compound & symmetry & case & theory & lowest optical phonon at the zone centre (negative if imaginary) [cm⁻¹] \\
\hline
fluorite-type NiSi$_2$ & - & +2.4% biaxial strain in the (001) plane & DFT (LDA) & 297.8 \\
CuSbSe$_2$ & R3m & - & PET-OMat-S (machine-learned potential) & 15.39 \\
3R-WS$_2$ & - & +2% biaxial strain in the (10-10) plane, other dimensions held & SevenNet-l3i5+D3(BJ) (machine-learned potential) & 240.9 \\
Ga2AlSbAs2 & Pm & - & MACE-MPA-0 (machine-learned potential) & 47.49 \\
InBi & P4/nmm & -1.2% uniaxial strain along [001] & DFT-PBE & 41.69 \\
GaAl$_2$ & I4/mmm & at 2.5 GPa & DFT-PBE & 79.04 \\
α-Sn & Fd$\bar{3}$m & +1.6% uniaxial strain along [001] & GFN1-xTB (tight binding) & 212.5 \\
Si$_3$Ge$_3$P$_8$ & Pm & - & MACE-MPA-0 (machine-learned potential) & -127.8 \\